DFT results

crystal & functional & remark & k$_{ex}$ per path, adatom ↔ surface atom (T = 25 °C) [s⁻¹] & k$_{ex}$ per path, adatom ↔ surface atom (T = 100 °C) [s⁻¹] & k$_{ex}$ per path, adatom ↔ surface atom (T = 250 °C) [s⁻¹] & k$_{ex}$ per path, adatom ↔ surface atom (T = 400 °C) [s⁻¹] \\
\hline
a single Ru adatom on Cu(111) with Ga in a quarter of its top layer & transition-state theory on PBEsol with r²SCAN+rVV10's prefactor & not checked against measurements; the added element's arrangement is assumed; the prefactor is assumed, and may be tenfold off & 110 & 13000 & 2.9e+06 & 5.8e+07 \\